At the r²SCAN+rVV10 level, the band of the N-C stretch of CH3 bonded to N (mixed with the N-C stretch of CH2 bonded to C and N; the higher in wavenumber of 2 such; one mode per cell) at the reacting site after the step O-H* + Hf(NEtMe)4 → O-Hf(NEtMe)3* + HNEtMe on α-cristobalite SiO2(101) with 4.9 single silanols per nm² (1.6 nm² cell) (remark: not checked against measurements; the product may have lower forms) shows a per-cell infrared absorption intensity for light polarized normal to the surface of 13 km/mol.